DFT results

When AgAu₃Bi₄Cs₈ (space group #12) is calculated with HSE06 (remark: doubtful: it includes the strain energy of another functional's geometry), the mixing enthalpy with respect to Cmcm Cs₂AuBi and Cmcm Cs₂AgBi is 0.944 meV atom⁻¹.